First-principles data

NiPt2Co in P2/m, no. 10, biaxial ε_∥ = +2.4%, (001) plane | r2SCAN meta-GGA | net magnetization: 0.8 μB/atom
La2Co2PbSi in P4mm | HSE06 hybrid DFT | net magnetization: 0.6 μB/atom
Hg2Mn2MgTe5 in Imm2, no. 44, in the MgCd2Hg2Te5 lattice | AM05+U | net magnetization: 1.0 μB/atom
L10 PdMn, uniaxial strain ∥ [001]: +3%, transverse dimensions constant | r2SCAN meta-GGA | net magnetization: 0.0 μB/atom
ZnVBr4 in C2/m, no. 12 | PBEsol+SOC (remark: not the ground state) | net magnetization: 0.5 μB/atom
CuAu-I-type MnPt | rev-vdW-DF2 | net magnetization: 0.0 μB/atom
CuZnSr2O4 in Amm2, no. 38 | DFT (PBEsol) | net magnetization: 0.1 μB/atom
Co4Ru3Ni in C222, no. 21 | r2SCAN+rVV10 | net magnetization: 1.2 μB/atom